Simulation summary

crystal	method	remark	result
amorphous Al0.58Ta0.42O1.92	r2SCAN with HSE06's shift	a learned potential made the glass	calculated Tauc gap 5.00 eV; refractive index at 633 nm 1.873
amorphous Ge0.3Si0.38S0.32	r2SCAN with HSE06's shift	a learned potential made the glass; this method failed a lab check: Tauc gap, between like materials	calculated Tauc gap 1.24 eV
amorphous W0.13Te0.87O2.13	r2SCAN with HSE06's shift	a learned potential made the glass	calculated Tauc gap 3.53 eV; refractive index at 633 nm 2.208
amorphous lanthanum aluminum barium oxynitride (Al/(La+Al+Ba) = 0.29, Ba/(La+Al+Ba) = 0.1, N/(N+O) = 0.31)	r2SCAN with HSE06's shift	a learned potential made the glass	calculated Tauc gap 3.35 eV; refractive index at 633 nm 2.185
amorphous Ge0.08Se0.61S0.31	r2SCAN with HSE06's shift	a learned potential made the glass; this method failed a lab check: Tauc gap, between like materials	calculated Tauc gap 1.67 eV
amorphous As0.08Se0.87S0.05	r2SCAN with HSE06's shift	a learned potential made the glass; this method failed a lab check: Tauc gap, between like materials	calculated Tauc gap 1.55 eV
amorphous Al0.42Sr0.34Ti0.16Hf0.08O1.45	r2SCAN with HSE06's shift	a learned potential made the glass	calculated Tauc gap 4.83 eV; refractive index at 633 nm 1.805
amorphous Si41Te59	r2SCAN with HSE06's shift	a learned potential made the glass; this method failed a lab check: Tauc gap, between like materials	calculated Tauc gap 1.18 eV
amorphous La0.73Si0.19Hf0.08O1.635	r2SCAN with HSE06's shift	a learned potential made the glass	calculated Tauc gap 5.51 eV; refractive index at 633 nm 1.974
amorphous Ti0.61Nb0.16Ta0.05Te0.18O2.105	r2SCAN with HSE06's shift	a learned potential made the glass	calculated Tauc gap 3.90 eV; refractive index at 633 nm 2.321
amorphous Al67La33 oxynitride with 38% N	r2SCAN with HSE06's shift	a learned potential made the glass	calculated Tauc gap 4.02 eV; refractive index at 633 nm 2.039
amorphous Hf0.41Zr0.39Al0.2O1.9	r2SCAN with HSE06's shift	a learned potential made the glass	calculated Tauc gap 5.33 eV; refractive index at 633 nm 2.067
amorphous Ge0.36S0.64	r2SCAN with HSE06's shift	a learned potential made the glass; this method failed a lab check: Tauc gap, between like materials	calculated Tauc gap 2.37 eV
amorphous La76Al12Si12 oxide	r2SCAN with HSE06's shift	a learned potential made the glass	calculated Tauc gap 5.28 eV; refractive index at 633 nm 1.988
amorphous Ti51Ta49 oxide	r2SCAN with HSE06's shift	a learned potential made the glass	calculated Tauc gap 4.21 eV; refractive index at 633 nm 2.258
amorphous Hf0.79Si0.21O2	r2SCAN with HSE06's shift	a learned potential made the glass	calculated Tauc gap 5.76 eV; refractive index at 633 nm 1.976
amorphous Si0.13Sb0.51Te0.36	r2SCAN with HSE06's shift	a learned potential made the glass; this method failed a lab check: Tauc gap, between like materials	calculated Tauc gap 0.452 eV
amorphous Hf81Ti19 oxide	r2SCAN with HSE06's shift	a learned potential made the glass	calculated Tauc gap 4.49 eV; refractive index at 633 nm 2.154
amorphous In39Si26Sn26Al9 oxide	r2SCAN with HSE06's shift	a learned potential made the glass	calculated Tauc gap 3.00 eV; refractive index at 633 nm 1.887
amorphous Al37B33Si22Y8 oxide	r2SCAN with HSE06's shift	a learned potential made the glass	calculated Tauc gap 6.77 eV; refractive index at 633 nm 1.579
amorphous Hf0.78Zr0.12Ta0.1O2.05	r2SCAN with HSE06's shift	a learned potential made the glass	calculated Tauc gap 5.10 eV; refractive index at 633 nm 2.112
amorphous silicon barium boron oxynitride (Ba/(Si+Ba+B) = 0.34, B/(Si+Ba+B) = 0.1, N/(N+O) = 0.25)	r2SCAN with HSE06's shift	a learned potential made the glass	calculated Tauc gap 5.08 eV; refractive index at 633 nm 1.716
amorphous Ge0.27Sb0.18Te0.55	r2SCAN with HSE06's shift	a learned potential made the glass; this method failed a lab check: Tauc gap, between like materials	calculated Tauc gap 0.418 eV
amorphous Hf0.58Y0.3Al0.12O1.79	r2SCAN with HSE06's shift	a learned potential made the glass	calculated Tauc gap 5.60 eV; refractive index at 633 nm 1.997